Calculated properties

[PBE+SOC] Ta2AsP (Imm2, orthorhombic), -1.5% isotropic strain within the (001) plane: computed E_gap = 0.00 eV